We ran DFT-r2SCAN on Ti<sub>4</sub>P<sub>3</sub> [I-43d] and found that its energy below which phonons contribute half of the electrical resistivity at 77 K is 21 meV. When YbCuAl [P-62m] is calculated with DFT-r2SCAN, the energy below which phonons contribute half of the electrical resistivity at 77 K is 10 meV. We ran DFT-r2SCAN on Sc<sub>3</sub>NiPd<sub>2</sub> [P4/mmm] and found that its energy below which phonons contribute half of the electrical resistivity at 77 K is 9.2 meV. When Ti<sub>3</sub>GaC<sub>2</sub> MAX phase is calculated with DFT-r2SCAN, the energy below which phonons contribute half of the electrical resistivity at 77 K is 12 meV.